Gd5Se2O10Br3 (space group C2/m), In substituting for Se, 1 in 4 by HISS (remark: doubtful) → theoretical widest gap near the Fermi level 2.882 eV